PET-OMat-S (machine-learned potential) predicts that AlN in P63/mmc (remark: doubtful: it includes the strain energy of another functional's geometry) has a formation enthalpy of -0.95 eV/atom. In the lab, AlN (P63mc) shows a formation enthalpy of -76.5 kcal/mol (298 K).
r²SCAN+rVV10 gives TiCoTe4 in P2/m (remark: doubtful: it includes the strain energy of another functional's geometry) a formation enthalpy of -0.41 eV/atom.